| crystal | case | method | remark | ¹⁷O C_Q [MHz] |
|---|---|---|---|---|
| amorphous In-Zn oxide (In:Zn = 1:2) | O atom (bonded to 1 In and 3 Zn; 3.47 Å from the defect) at interstitial H (charge -1; as a hydroxyl; nearest metals Zn at 2.3 Å, Zn at 2.4 Å, Zn at 2.5 Å, In at 2.8 Å and Zn at 3.0 Å) | LAK on r2SCAN geometries | such values missed their lab check; a learned potential made the glass; metals trap two of the electrons, and in HSE06 such forms are almost never as stable as charge +1 | 2.12 |
| amorphous In-Zn oxide (In:Zn = 1:3) | O atom (bonded to 1 In and 3 Zn; 3.02 Å from the defect) at an O vacancy holding two H (charge +2; as one H on metal and a hydroxyl; the missing O was bonded to 2 In and 2 Zn; nearest metals Zn at 1.8 Å, Zn at 2.3 Å, In at 2.5 Å, In at 2.6 Å and Zn at 2.8 Å) | HSE06 on r2SCAN geometries | such values missed their lab check; a learned potential made the glass | 2.93 |